First-principles data

According to HSE, FeMg2Mo2O8Sc [Pmma, no. 51] has a formation energy of -2.4 eV per atom. At the HSE level, Fe4MnO24Sc3Y8 [Cc, no. 9] shows a theoretical band gap of 2.8 eV. At the HSE level, Bi2Sb2TeSe5 [P-1] shows a theoretical least direct gap of 0.71 eV. According to HSE, B4CN4 [P-3m1, no. 164] has a theoretical band gap of 0.0 eV.